DFT results

Ba₃P₁₄ in No. 164
functional: HSE06
calculated minimum direct energy gap: 1.76 eV

BaPtO₃ (barium platinate) in No. 62
functional: r2SCAN
formation enthalpy: -1.7 eV/atom